DFT results

triclinic C9H11ClN2O (space group P-1, triclinic), at p = 2 GPa | optB88-vdW (remark: doubtful) | electron effective mass m* 5.06 m_0
CH4N2Te (space group Pnma) | LDA | electron effective mass m* 1.15 m_0
trigonal Ge3Cl2Br4 (space group P-3m1, trigonal), (0001)-plane biaxial strain: +3.6% | GLLB-SC | electron effective mass m* 0.52 m_0
rhombohedral Pb2SBr2 (space group R-3m, rhombohedral) | rev-vdW-DF2 | electron effective mass m* 0.29 m_0
cubic RaCaScPO6 (space group F-43m, cubic), cell parameters taken from RaCaScSbO6 | HSE06 (remark: doubtful) | electron effective mass m* 1.69 m_0
Y6ScGaN8 (space group P2/m) | PBEsol (remark: doubtful: the gap is so narrow that the bands may be inverted) | electron effective mass m* 0.17 m_0
hexagonal BaPtS3 (space group P63/mmc, hexagonal) | r²SCAN | electron effective mass m* 0.42 m_0
C4H4TlI3N2 (space group P-1) | HSEsol (remark: doubtful) | electron effective mass m* 1.91 m_0
monoclinic C2H2Cl4 (space group P21/c, monoclinic) | r2SCAN+rVV10 (remark: doubtful) | electron effective mass m* 7.91 m_0
monoclinic HfGeSi4N8 (space group Pm, monoclinic) | WC | electron effective mass m* 0.82 m_0
LaScAg2Cd2As4 (space group P3m1) | PBEsol (remark: doubtful) | electron effective mass m* 0.09 m_0
CsAuSe2 (space group P4/mbm), at 1.5 GPa | PBEsol | electron effective mass m* 0.49 m_0
tetragonal CsTlSe (space group P4/nmm, tetragonal) | PBEsol (remark: doubtful) | electron effective mass m* 0.45 m_0
monoclinic ScCl3 (space group P21/c, monoclinic), at p = 8 GPa | GLLB-SC | electron effective mass m* 1.91 m_0
monoclinic Cd3BeS2Te2 (space group Pm, monoclinic), (001)-plane biaxial strain: +1.5% | r²SCAN | electron effective mass m* 0.16 m_0
β-Zn2V2O7, (001)-plane biaxial strain: -4.5% | GLLB-SC (remark: doubtful) | electron effective mass m* 1.56 m_0
monoclinic YAgSSe (space group P21, monoclinic) | LAK | electron effective mass m* 0.58 m_0
Rb3NaAu2Sb2 (space group Pm) | v2-sregTM | electron effective mass m* 0.34 m_0
hexagonal CaCdOS (space group P63mc, hexagonal), uniaxial strain ∥ [0001]: +1.5%, transverse dimensions constant | LDA | electron effective mass m* 0.24 m_0
rhombohedral MnAl2HfO6 (space group R3, rhombohedral) | r²SCAN (remark: not the ground state) | electron effective mass m* 0.55 m_0
h-BN (space group P63/mmc), -4.5% biaxial strain in the (0001) plane, other dimensions held | r2SCAN+rVV10 | electron effective mass m* 0.55 m_0
monoclinic AgZnGaS3 (space group Cm, monoclinic), (001)-plane biaxial strain: -1% | r²SCAN | electron effective mass m* 0.19 m_0
COS (space group R3m), +2% biaxial strain in the (10-10) plane | r2SCAN+D3(BJ) | electron effective mass m* 1.73 m_0
In2Ga2SSe3 (space group Pm), -2.4% biaxial strain in the (001) plane | rev-vdW-DF2 | electron effective mass m* 0.13 m_0
tetragonal Rb3AlF6 (space group I4/mmm, tetragonal), cell parameters taken from Cs3AlF6 | r²SCAN | electron effective mass m* 0.54 m_0
tetragonal CsBe4As3 (space group P4/mmm, tetragonal), uniaxial strain ∥ [001]: +3%, transverse dimensions constant | GLLB-SC | electron effective mass m* 0.39 m_0
monoclinic CsAgAu2Se2 (space group C2/c, monoclinic) | PBEsol | electron effective mass m* 0.40 m_0
tetragonal CaAl2Te4 (space group I422, tetragonal), (110)-plane biaxial strain: +3% | r²SCAN | electron effective mass m* 0.32 m_0
tetragonal Mg4MnSe4Te (space group I-4, tetragonal) | r2SCAN+rVV10 (remark: doubtful) | electron effective mass m* 0.19 m_0
monoclinic SrPb4Te2Se3 (space group Cm, monoclinic) | r²SCAN (remark: doubtful) | electron effective mass m* 0.24 m_0
cubic SiN2 (space group Pa-3, cubic) | LDA (remark: doubtful) | electron effective mass m* 0.55 m_0
CsBi4Te6 (space group C2/m), +1% biaxial strain in the (100) plane | HSE06 | electron effective mass m* 0.27 m_0